Ga3AlN2Sb2 (P1), neutral Sb vacancy (next to 2 Al, 2 Ga and 4 Sb), 32-atom cell by HSE06 → density of states N(E) averaged over approximately EF ± 0.4 eV 0.138 states/eV per atom
yttrium disilicide (P6/mmm), rhenium incorporated on the yttrium sublattice, Re doping level: 25% by r2SCAN → avg. dopant–NN distance (12 neighbors) 2.845 angstrom, relative change in volume per atom -4.843 %
PdGdSb₂ (P4/nmm), (101) surface, t_film = 8.0 Å by PBEsol → work function Φ 4.44 eV
Mn2Co4Ga2C, (101) film, about 8 Å thick (on the ordered crystal's own axes), with Ni for the outermost Co by r2SCAN (remark: doubtful) → work function Φ 4.62 eV
Al₂Ga₈Zn (Cmmm), mercury incorporated on the aluminum sublattice, 1-in-6 replacement by r2SCAN → a 5.611 angstrom, b 5.563 angstrom, c-axis lattice parameter 12.57 angstrom, avg. dopant–NN distance (12 neighbors) 3.046 angstrom, relative change in volume per atom 2.116 %
AlCoTi₂ (I4/mmm), neutral titanium antisite on the cobalt site, relative to the pure elements, supercell of 32 atoms by SevenNet-0 (machine-learned potential) → formation energy E_f 1.73 eV
LuYO₃ (R3c), (112̄0) surface, t_film = 8.5 Å by r2SCAN+D3(BJ) → theoretical bandgap energy 3.73 eV
BiSnSc₄N₂ (P6̄m2), phosphorus incorporated on the nitrogen sublattice, 1-in-8 replacement by MS-B86bl → density of states N(E) averaged over approximately EF ± 0.4 eV 0.435 states/eV per atom
Pb₄SeTe₃ (P1̄) by LDA (remark: doubtful) → direction-averaged hole mass mh (harmonic mean) 0.077 m0
γ-trititanium pentaoxide by HSE12 (remark: doubtful: the average over energy may be far from the value at the Fermi level itself, and can even change the other way) → density of states N(E) averaged over approximately EF ± 0.4 eV 0.183 states/eV per atom
Sn₂CdPbTe₄ (C2/m), (010) surface, t_film = 11.1 Å by PET-OMat-S (machine-learned potential) → specific surface energy 0.22 J/m2
pseudo-hollandite Cr₅TlS₈, neutral sulfur vacancy (site 1 of 4), 28-atom host supercell by r2SCAN (remark: not the ground state) → mean outward displacement of first-shell atoms from the defect site 0.065 angstrom, largest displacement of a host atom 0.445 angstrom